Simulation summary

Task: estimate the r²SCAN+rVV10 result for MeOH adsorbed on α-cristobalite SiO2(101) with 4.9 NH2 per nm² (coverage 0.61 per nm², intact) (remark: the surface is metastable, as it has a lower form).
Answer: Bader net charge on the adsorbed molecule or its fragments -0.03 e and vacuum level shift ΔE_vac due to adsorption 0.38 eV

Task: estimate the rev-vdW-DF2 result for Na/MgO(100) (single adatom, bare surface) (remark: the same calculation in r2SCAN+rVV10 missed its lab check on metal adatoms).
Answer: atomic adsorption energy with respect to the isolated atom (negative means binding) -0.358 eV

Q: What does harmonic transition-state theory on rev-vdW-DF2 give for BBr2(a) → BBr(a) + Br(a) on the W(110) facet (remark: this method missed its lab check on barriers)?
A: The log10(k_1/s⁻¹), forward step, T = 200 °C is 12.3, the log10(k_1/s⁻¹), forward step, T = 300 °C is 12.3, the log10(k_1/s⁻¹), forward step, T = 400 °C is 12.3 and the base-10 logarithm of the per-site reverse rate constant in s⁻¹ at 300 °C and unit coverages is 2.3.

Q: What does r2SCAN give for a Co-for-Si substitution in ZrSi2 [Cmcm] (most stable of the symmetry-inequivalent sites)?
A: The QTAIM atomic charge q(Co) is -0.95 e, the magnetic moment on the Co atom is 1.11 Bohr magnetons, the Ω_rel is -0.1 Å³, the shortest Co-Si interatomic distance is 2.22 Å and the shortest Co-Zr interatomic distance is 2.76 Å.

Task: estimate the harmonic transition-state theory on rev-vdW-DF2 result for the reaction Rh(acac)(cod)* + O* → Rh(cod)* + CH3C(O)2CHC(CH3)O* on Rh(111) precovered with 5.1 O per nm² (1.57 nm² cell, acac: acetylacetonate, cod: 1,5-cyclooctadiene) (remark: this method missed its lab check on clean surfaces' barriers; the barrier may be far too high, as the path may not begin at the reactant's lowest pose; the barrier may be too low, as DFT didn't follow the whole path; DFT didn't follow the whole path; may be too fast, as any rise to the separated fragments isn't counted).
Answer: log10 of the site-normalized forward rate constant in s⁻¹ at unit coverages, 200 °C -4.2, log10 of the site-normalized forward rate constant in s⁻¹ at unit coverages, 300 °C -1.2 and log10 of the site-normalized forward rate constant in s⁻¹ at unit coverages, 400 °C 0.9

Q: What does RPBE//rev-vdW-DF2 give for the reaction SiBr2I2* → SiBrI2* + Br* on Si-terminated Mo5Si3(110) (remark: not checked against measurements)?
A: The ΔE of reaction with adsorbates at infinite separation is -0.21 eV.

Task: estimate the r²SCAN on r²SCAN+rVV10 geometries result for a Cl atom (bonded to Mo; one of 2 alike) of intact adsorbed MoO2Cl2 on zinc-blende ZnS(110) with 1 H2S per top Zn (⅓ dissociated into SH and H) (areal coverage of 0.82 per square nanometer) (remark: the surface is metastable, as it has a lower form).
Answer: Bader charge on Cl in the ground state -0.56 e, Bader charge on Cl in the core-hole state, including the charge of the hole 0.07 e, increase in the adsorbate's Bader electron population with the core hole (an overestimate of the charge transfer) 0.18 and initial-state ΔBE(Cl 2p3/2) range across like atoms (max − min) 0.15 eV

Q: What does HSE06 give for an Os-for-Al substitution in 2H-AlN (charge +2, spin 1/2, about Cs symmetry, nucleus: Os with 4 N at 1.87 to 2.01 Å, part of the defect and with the most spin) (remark: transition-metal guests' couplings missed their lab check; much of the isotropic part may be the PAW potential's error; the PAW potential made test molecules' isotropic parts too large; the orbital term is left out, and may be large; the isotropic part lacks core polarization; in a test radical the isotropic part was over 25% off the all-electron value)?
A: The isotropic hyperfine parameter a of ¹⁸⁹Os is -242 MHz.

Task: estimate the r²SCAN on HSE06 geometries result for a Ta-for-Al substitution in sapphire (Al2O3) (charge 0, spin 1, about C3 symmetry, nucleus: O with 4 Al at 1.86 to 2.00 Å, 3.22 Å from the atom with the most spin, mean of 3 alike).
Answer: C_Q(¹⁷O) 2.20 MHz and Voronoi spin population of the atom 0.011 electrons

Task: estimate the HSE06 result for a Sn-for-Te substitution in rhombohedral Bi2Te3 [R-3m] (Wyckoff position 6c, coordinated by 3 Bi and 2 Te at 3.36 Å on average).
Answer: nearest-neighbour Sn–Bi distance, charge state -2 3.05 Å and displacement of Sn from the lattice site in charge state -2 0.45 Å

Task: estimate the PBEsol result for diffusion of the pair of substitutional Mg and a vacancy on Si sites along the (110) twin boundary in MnP-type NiSi (remark: not checked against measurements).
Answer: energy change on moving the defect from bulk NiSi to the boundary (negative if energetically favourable) -1.24 eV

Q: What does r2SCAN give for N trapped at a vacancy of Ti in Ti5Si3 [P63/mcm] (the lowest of the inequivalent Ti sites, N next to 5 Ti, including the vacancy's formation, N taken from N2 gas, removed Ti referred to the pure element) (remark: not checked against measurements; a site further from the vacancy may bind it more)?
A: The heat of solution without zero-point correction is 0.09 eV and the E_sol (with ZPE) is 0.10 eV.

Task: estimate the HSE06-D3(BJ)//r²SCAN+rVV10 result for the reaction SiCl3* → SiCl2* + Cl* (decomposition of an adsorbed fragment; the group's Cl moves to a surface Ge atom that is bonded to its site, and its Si atom bonds to a surface Ge atom that is bonded to its site) at neighbouring atoms of two dimers in one row (Ge-SiCl3 and Ge-Cl) on Ge(001)-(2×1) with no spectator adsorbates around the reaction site (surface supercell of 2.56 nm²) (remark: not checked against measurements).
Answer: reaction energy into the product at the optimal site identified -0.02 eV

Task: estimate the transition-state theory with Eckart tunneling on ωB97M-V//ωB97X-D3(BJ) result for the reaction of NbF5 with HBr to form NbBrF4 and HF in the gas phase (remark: this method missed its lab check on rates).
Answer: log10 of the ratio of reaction rate to collision rate at 100 °C in the high-pressure limit -8.2, log10 of the ratio of reaction rate to collision rate at 200 °C in the high-pressure limit -7.2, log10 of the ratio of reaction rate to collision rate at 300 °C in the high-pressure limit -6.6 and log10 of the ratio of reaction rate to collision rate at 400 °C in the high-pressure limit -6.1

Q: What does r2SCAN give for a N interstitial in TiSi2 [Cmcm] (lowest-energy site, N coordinated by 3 Si and 2 Ti)?
A: The shortest N-Si interatomic distance is 1.75 Å, the shortest N-Ti interatomic distance is 2.08 Å and the N offset from the nearest ideal Si position is 1.58 Å.

Task: estimate the r2SCAN result for the recoil ejection of MoCl2 from the surface of monolayer of MoS2, then modified (S replaced by Cl: 2.9 per nm²) (kick along the outward normal to the group MoCl2 as a whole with ligands that it shared with its neighbours, which has 4 Mo-S and 4 Cl-Mo bonds to the surface and whose Mo lies 1.90 Å below the highest atom, 1.40 nm² cell at 0 K).
Answer: mean Bader charge on the bonded S neighbors before the kick -0.57 e

Q: What does r2SCAN give for Mo3Si [Pm-3n] (Cr3Si-type structure, in tension along [100], other stresses relaxed)?
A: The separation of the neighboring molybdenum atoms pulled apart most under tensile loading to 12.5% strain is 2.748 Å, the separation of the neighboring molybdenum atoms pulled apart most under tensile loading to 15% strain is 2.809 Å and the separation of the neighboring molybdenum atoms pulled apart most under tensile loading to 17.5% strain is 2.870 Å.

Task: estimate the r²SCAN-D4/SMD//B3LYP-D4 with no outer waters result for the aqueous conversion of [Bi(H2PO4)2(H2O)4]⁺ (distorted pentagonal pyramidal, singlet, ligand bound by 2 phosphoryl O, protonated at phosphoryl O ×4) to [Bi(H2PO4)2(H2O)3]⁺ (square pyramidal, singlet, ligand bound by 2 phosphoryl O, protonated at phosphoryl O ×4) (balanced by liquid water; ligand, in any protonation state: phosphate) (remark: not checked against measurements).
Answer: standard ΔG at 25 °C 9.8 kJ/mol

Task: estimate the r2SCAN result for a Ga atom (bonded to 4 O; 3.44 Å from the defect) at an O vacancy (charge +2; the missing O was bonded to 2 In and 1 Zn; nearest metals Zn at 2.4 Å, Zn at 2.6 Å, In at 2.7 Å, In at 3.0 Å and In at 3.1 Å) in amorphous indium gallium zinc oxide with an atomic ratio of In:Ga:Zn = 2:1:3 (remark: not checked against measurements; a learned potential made the glass; without the cell's charged background, about 0.2 eV higher per unit of positive charge; with the core hole its sign may differ).
Answer: initial-state chemical shift of the Ga 1s binding energy from its mean in the defect-free film 0.34 eV and initial-state ΔBE(Ga 1s) vs. the same atom without the defect 0.08 eV

Q: What does PBEsol give for an isolated P adatom on Ag(111) (remark: not checked against measurements)?
A: The atomic adsorption energy with respect to the isolated atom (negative means binding) is -3.336 eV.

Task: estimate the PBEsol on r²SCAN geometries result for the O knock-on in Si2N2O (sinoite structure, axes c < b < a, PKA bonded to 2 Si, 200-atom supercell, 0 K, recoil about 3° off [100] and 18° from the nearest bond direction, impact parameter 0.5 Å to the Si atom 1.6 Å ahead, single trajectory at 35.7 eV PKA energy) (remark: not checked against measurements).
Answer: trajectory's peak potential energy above that of the defect-free crystal 25.97 eV

Q: What does HSE06 on r²SCAN geometries give for a Zn atom (bonded to 4 O; to 3 O without the defect; 3.65 Å from the defect) at an O vacancy (charge +2; the missing O was bonded to 4 Zn; nearest metals Zn at 2.2 Å, Zn at 2.5 Å, Zn at 2.6 Å, Ga at 3.3 Å and Ga at 3.6 Å) in amorphous indium gallium zinc oxide with an atomic ratio of In:Ga:Zn = 1:1:2 (remark: such values missed their lab check; a learned potential made the glass; the sign means little, as η is near 1)?
A: The ⁶⁷Zn NQCC (C_Q) is 33.0 MHz.

Q: What does rev-vdW-DF2 give for the cleavage of AlCl3* into AlCl2* and Cl* on the (110) face of Al/Ni-terminated NiAl predosed with 3.0 Me-amd per square nanometre (1.64 nm² cell, Me-amd: N,N'-dimethylacetamidinate)?
A: The stretched Al-Cl bond length in the TS geometry (bond breaking) is 2.77 Å, the magnitude of the imaginary vibrational wavenumber at the saddle point, slab kept rigid is 56 cm-1, the total net Bader charge of the adsorbed species in the TS geometry is -0.40 e and the ZPE correction to E_a,fwd is -0.01 eV.

Q: What does r2SCAN give for an O atom (bonded to 1 In and 2 Ga; 2.80 Å from the defect) at interstitial H (charge -1; as a hydroxyl; nearest metals Ga at 2.3 Å, Zn at 2.6 Å, In at 2.7 Å, Ga at 2.7 Å and Ga at 3.0 Å) in amorphous indium gallium zinc oxide with an atomic ratio of In:Ga:Zn = 3:2:1 (remark: such values missed their lab check; a learned potential made the glass; it may ionize in a larger cell; metals trap two of the electrons, and in HSE06 such forms are almost never as stable as charge +1)?
A: The electric quadrupole coupling constant C_Q of the O-17 nucleus is 5.41 MHz and the asymmetry parameter η of the electric field gradient tensor is 0.47.